First-principles data

Hg₂B [P3̄m1]
functional: DFT (r2SCAN)
remark: without LO-TO splitting
maximum zone-center phonon frequency (no LO-TO splitting): 585 1/cm

BaSrSn [F4̄3m]
functional: LC-ωPBE
calculated E_gap: 4.6 eV

La₂CuGeAl₆ [P4mm]
functional: HISS
near-Fermi-level density of states (DOS, window half-width ≈ 0.2 eV): 0.371 states/eV per atom

Cu₃In₃SiSe₈ [P4̄], fixed Cu₃Ga₃SiSe₈ cell
functional: hybrid DFT (HSE06)
calculated E_gap: 1.7 eV

Ag₂B [Pnnm]
functional: DFT (r2SCAN)
density: 8.226 g/cm^3
average distance from each atom to its closest neighbor: 2.233 Å
a-axis length: 4.674 Å
unit-cell edge length b: 5.343 Å
length of lattice vector c: 3.662 Å
mean Ag-site bond distance (CN = 3): 2.279 Å

IrPtCuAl [Pmmm]
functional: DFT (PBEsol)
minimum optical phonon frequency ω_min at the Γ point (imaginary modes negative): 75.78 1/cm

Ta2C [R-3m]
functional: hybrid DFT (HSE06)
calculated E_gap: 0.0 eV
lab value: Ta2C (hexagonal L'3 type, P63/mmc): band gap = 0 eV (a metal, no gap)

InBiS₂ [P2/c]
functional: DFT (r2SCAN)
calculated E_gap: 0.0 eV

RbK4AuSb2 [R-3m]
functional: DFT (r2SCAN)
direction-averaged hole mass mh (harmonic mean): 0.802 m_0

SbNO [Cc], (001) in-plane biaxial strain of -0.5%
functional: rev-vdW-DF2
remark: doubtful: it relaxed to a cell whose proportions differ from the given one's by over 8%
minimum optical phonon frequency ω_min at the Γ point (imaginary modes negative): 167.7 1/cm

RhAu₂Zn₃ [P4/mmm]
functional: DFT (PBEsol)
incompressibility: 157 GPa

MgNb₂Ru₃ [P4/mmm]
functional: mBEEF
remark: doubtful: the average over energy may be far from the value at the Fermi level itself, and can even change the other way
near-Fermi-level density of states (DOS, window half-width ≈ 0.2 eV): 0.380 states/eV per atom